Computed values

crystal; case; method; remark; result
interstitial O atom in the vicinity of the a-HfO₂/a-Al₂O₃ interface; site in a-Al₂O₃ at 5.1 Å from interface no. 2, bound to 2 O in the +2 state and to 3 Al in the -2 state; HISS; "one site in one model; includes a wider rearrangement of the stack; the defect moves or rebonds away from this site; not converged with the cell's size; the same calculation in HSE06 missed its lab check"; transition level above valence band of amorphous HfO2 (0/-2) 1.71 eV
interstitial O atom in the vicinity of the a-HfO₂/a-SiO₂ interface; site in a-HfO₂ at 3.4 Å from interface no. 2, bound to 2 O in the +2 state and to 4 Hf in the -2 state; hybrid DFT (HSE06); "one site in one model; includes a wider rearrangement of the stack; the defect moves or rebonds away from this site; this method missed its lab check"; "transition level above valence band of amorphous HfO2 (0/-2) 2.14 eV; transition level below conduction band of amorphous HfO2 (0/-2) 3.42 eV; transition level above valence band of amorphous SiO2 (0/-2) 2.66 eV; transition level below conduction band of amorphous SiO2 (0/-2) 4.81 eV"